Simulation summary

hexagonal BN, complex of a C-for-B substitution and a missing N atom, at the measured lattice, charge 0, atom: B with 2 N at 1.46 to 1.53 Å and 1 B at 1.99 Å, 1.3 Å from the defect
functional: r2SCAN meta-GGA
remark: the vacancy's electrons may be shared out unevenly
Bader charge of B (ground state): 1.47 e
change in the Bader charge of B (from the perfect crystal): -0.75 e